Computed values

According to r²SCAN+rVV10, Ba₃Pd₂Bi₄ in C2/m has an average atomic basin volume of barium from Bader analysis of 29.2 Å³, an average atomic basin volume of palladium from Bader analysis of 28.2 Å³ and an average atomic basin volume of bismuth from Bader analysis of 39.2 Å³.